First-principles data

| Formula | Space group | Case | Method | Remark | Result | experimental value |
|---|---|---|---|---|---|---|
| PbSe | Cmcm | (001) surface, ending in PbSe over PbSe, from the bulk band edges | r2SCAN+rVV10 | - | CBM depth below vacuum 3.8 eV | PbSe (Fm-3m): electron affinity 4.2 eV |
| ordered Mg0.75Zn0.25O | Cm | neutral Mg vacancy (V_{Mg}), lattice site 2a (0.25 0 0.92), μ_Mg at the Mg-rich limit | DFT (r2SCAN) | - | defect formation energy without geometry optimisation 9.73 eV; change in total magnetic moment 2 μ_B | - |
| yavapaiite-type BaGe(PO4)2 | C2/m | self-trapped electron | DFT (r2SCAN) | - | stabilisation energy of the self-trapped state 1.20 eV; level position below the CBM 3.15 eV; energy cost of the lattice distortion 1.95 eV; hopping barrier 0.68 eV | - |
| monoclinic zirconia | - | Ca–Ca defect pair (Ca_{Zr}–Ca_{Zr}) | hybrid DFT (HSE06) | the host may rearrange around Ca_Zr–Ca_Zr(-2) | metastable ε(-2/-3) − Ev 2.49 eV; metastable Ec − ε(-2/-3) 2.71 eV | - |
| Sc5Hf3N8 | R-3m | (01-12) surface, ending in Sc3HfN4 over Sc2Hf2N4 | DFT (r2SCAN) | - | workfunction 2.0 eV | - |
| Ta4CN3 | Pm-3m | (221) surface, ending in CN (out of Ta2CN) over Ta2N2 and, on the other side, ending in 2 Ta (out of Ta2CN) over Ta2N2 | DFT (r2SCAN) | - | average surface energy of the two slab faces 2.30 J/m2; average isotropic surface stress (positive = tensile) 1.1 N/m | - |
| ordered Mg0.25Zn0.75Se | P-43m | Se self-interstitial (Se_{i}), growth conditions giving the lowest defect formation energy | r2SCAN with HSE06 band edges | further charges may be stable | defect formation enthalpy with the Fermi energy at midgap 2.00 eV | - |
| thallium selenite (Tl2SeO3) | C2/m | - | r2SCAN+rVV10 | - | average volume per atom 20 A^3/atom | - |
| Ta3GaC2 | P63/mmc | - | DFT (r2SCAN) | - | computed E_gap with SO coupling 0.00 eV | - |
| Cu2MgSnTe4 | I-4 | Cu vacancy, site 2c at 0 0.5 0.25, in the growth that favours it most | r2SCAN+rVV10 with HSE06 band edges | - | ΔEf(q = 0) with the Fermi energy at the VBM 0.63 eV; ΔEf(q = -1) with the Fermi energy at the VBM 0.68 eV | - |
| CuVO4 | Imma | neutral O vacancy, site 8i at 0.24 0.25 0.58, O-rich | r2SCAN+rVV10 | - | defect formation energy without geometry optimisation 3.24 eV; change in total magnetic moment 2 μ_B | - |
| Cu4NiGe2S7 | C2 | - | DFT (r2SCAN) | - | first-neighbor distance r(Ge–S) 2.22 angstrom; first-neighbor distance r(Cu–S) 2.26 angstrom; first-neighbor distance r(Ni–S) 2.26 angstrom | - |